First-principles data

r²SCAN+U+rVV10 run on Tl2WCl6 (space group I4/mmm) finished: hole effective mass in the ab plane = 1.8 m₀, mh* along c = 14 m₀